Formula	System	Functional	Remark	Phonon thermal conductivity kph at 300 K for a Casimir length of 20 nm [W/m-K]	Phonon thermal conductivity kph at 300 K for a Casimir length of 100 nm [W/m-K]	Phonon thermal conductivity kph at 300 K for a Casimir length of 1000 nm [W/m-K]
4H-SiC	Y substituting for Si, 4H phase, silicon k position, q = -1, 1×10²⁶ defects/m³, orientation-averaged, no scattering by free electrons or holes	r2SCAN + T-matrix and Boltzmann transport	this method missed its lab check on dopants that give free carriers; the defect's scattering is probably a little low	25.2	52.5	82.6